| formula | space group | case | method | WF [eV] |
|---|---|---|---|---|
| CaNiIn4 | Cmcm | (150) surface, no spin | r²SCAN+rVV10 | 3.92 |
| Y2Zr2N3 | R-3m | (01-15) surface | r2SCAN meta-GGA | 2.75 |